Simulation summary

Within GGA-PBEsol, Li2GaAlO4 [C2/m, No. 12] (remark: doubtful) is found to have a hole conductivity effective mass (directional harmonic mean) of 1.150 m0.
Within r2SCAN+rVV10, Ge2SSe [P2_1/m, No. 11] is found to have a hole conductivity effective mass (directional harmonic mean) of 0.916 m0.
Within LDA, a sheet of WMoS3Se [Pm, No. 6] (3 layers) is found to have a hole conductivity effective mass (directional harmonic mean) of 0.913 m0.
Within GGA-PBEsol, Sr2HfTiO6 [I4/m, No. 87] (remark: doubtful) is found to have a hole conductivity effective mass (directional harmonic mean) of 1.797 m0.
A sheet of MoSeTe [P6_3mc, No. 186] (1 layer) was studied in PBE+D3(BJ), where its hole conductivity effective mass (directional harmonic mean) equals 0.870 m0.
Hf3S4Se2 [Cm, No. 8] was studied in PBE+D3(BJ), where its hole conductivity effective mass (directional harmonic mean) equals 0.313 m0.
A sheet of r-boron nitride (3 layers) was studied in r2SCAN+rVV10, where its hole conductivity effective mass (directional harmonic mean) equals 1.158 m0.
Within optB88-vdW, a sheet of Bi3SbSeTe5 [Cm] (2 layers) is found to have a hole conductivity effective mass (directional harmonic mean) of 0.289 m0.
Within optB88-vdW, a sheet of W3S4Se2 [Cm] (1 layer) (remark: doubtful) is found to have a hole conductivity effective mass (directional harmonic mean) of 2.606 m0.
A sheet of WMo2S3Se3 [Cm, No. 8] (2 layers) was studied in GGA-PBE, where its hole conductivity effective mass (directional harmonic mean) equals 1.186 m0.
Within rev-vdW-DF2, a sheet of Hf2ZrTi2S10 [C2, No. 5] (2 layers) is found to have a hole conductivity effective mass (directional harmonic mean) of 0.219 m0.
InGaAlAs3 [P3m1, No. 156] was studied in GGA-PBE (remark: doubtful: the gap is so narrow that the bands may be inverted), where its hole conductivity effective mass (directional harmonic mean) equals 0.073 m0.
Within GGA-PBE, Al6P4SbAs [Cm] (remark: doubtful) is found to have a hole conductivity effective mass (directional harmonic mean) of 0.470 m0.
Within LDA, ScIn2Cu3O6 [C2/m, No. 12] (remark: doubtful) is found to have a hole conductivity effective mass (directional harmonic mean) of 3.456 m0.
Within GGA-PBE, MoWSeTe3 [Pmm2] (remark: doubtful) is found to have a hole conductivity effective mass (directional harmonic mean) of 0.697 m0.
Within GGA-PBE, BaSrZrTiO6 [Pm] (remark: doubtful) is found to have a hole conductivity effective mass (directional harmonic mean) of 1.389 m0.
Cd3ZnTeSe3 [Amm2, No. 38] was studied in AM05, where its hole conductivity effective mass (directional harmonic mean) equals 0.179 m0 and its formation energy referenced to the Amm2 phases of Cd3ZnTe4 and Cd3ZnSe4 equals -0.905 meV per atom.
Within GGA-PBEsol, LiSiTaO5 [C2/c, No. 15] (remark: doubtful) is found to have a hole conductivity effective mass (directional harmonic mean) of 3.528 m0.
Hf2Sn3S5Se5 [P3m1, No. 156] was studied in PBE+D3(BJ), where its hole conductivity effective mass (directional harmonic mean) equals 0.334 m0.
aluminium tantalate [I4_1md, No. 109] was studied in GGA-PBE, where its hole conductivity effective mass (directional harmonic mean) equals 1.847 m0.
WMoO6 [Pm, No. 6] was studied in r2SCAN+rVV10 (remark: doubtful), where its hole conductivity effective mass (directional harmonic mean) equals 1.721 m0.
Within WC, Ga2BAl3As6 [P31m] is found to have a hole conductivity effective mass (directional harmonic mean) of 0.181 m0.
Within PBE+D3(BJ), WMoS2Te2 [Cm] is found to have a hole conductivity effective mass (directional harmonic mean) of 0.842 m0.
In2SeS [C2/m, No. 12] was studied in LAK, where its hole conductivity effective mass (directional harmonic mean) equals 0.359 m0.
Hg2Zn3S5 [R3m, No. 160] was studied in GGA-PBEsol, where its hole conductivity effective mass (directional harmonic mean) equals 0.216 m0.
Within SCAN, InAl2GaO6 [R3, No. 146] (remark: doubtful) is found to have a hole conductivity effective mass (directional harmonic mean) of 1.855 m0.
Ca12N4As3P [Pm, No. 6] was studied in rev-vdW-DF2, where its hole conductivity effective mass (directional harmonic mean) equals 0.302 m0.
Within GGA-PBE, a sheet of WSTe [P-3m1, No. 164] (5 layers) (remark: doubtful: the gap is so narrow that the bands may be inverted) is found to have a hole conductivity effective mass (directional harmonic mean) of 0.453 m0.
Within GLLB-SC, a sheet of WS2 [P63/mmc] (2 layers) is found to have a hole conductivity effective mass (directional harmonic mean) of 0.880 m0.
Within GGA-PBE, Mg6S4TeSe [P3] (remark: doubtful) is found to have a hole conductivity effective mass (directional harmonic mean) of 0.734 m0.
In3AlO6 [Cm] was studied in GGA-PBEsol, where its hole conductivity effective mass (directional harmonic mean) equals 1.515 m0 and its maximum zone-centre vibrational frequency of the computational cell equals 686.6 1/cm.
Within r²SCAN, zinc aluminum selenide [C2, No. 5] (remark: doubtful) is found to have a hole conductivity effective mass (directional harmonic mean) of 0.542 m0.